Al₃GaO₆ (No. 146), neutral vacancy on the Al sublattice (site 2 of 3), 40-atom supercell, elemental reference states; DFT-PBE (remark: doubtful: it includes the strain energy of another functional's geometry); defect formation energy 11.95 eV
sillimanite (Al₂SiO₅), neutral vacancy on the O sublattice (next to 3 Al), 32-atom supercell, elemental reference states; SevenNet-l3i5 (machine-learned potential); defect formation energy 7.32 eV
InSc₃N₄ (No. 65), neutral vacancy on the In sublattice, 32-atom supercell, elemental reference states; DFT-PBEsol; defect formation energy 4.87 eV
WHfCN (No. 156), neutral vacancy on the C sublattice, 36-atom supercell, elemental reference states; DFT-r2SCAN; defect formation energy 2.54 eV